Q: What does HSE06 give for a film with its surfaces parallel to the (101) planes of Mg4GaSn (about 11 Å thick ({111} on the underlying cubic axes), with Al for the outermost Mg)?
A: The work function is 3.95 eV.

Q: What does HSE06 give for a (100) film of TaSiP (about 8 Å thick (on the ordered crystal's own axes), with W for the outermost Ta)?
A: The work function is 4.83 eV.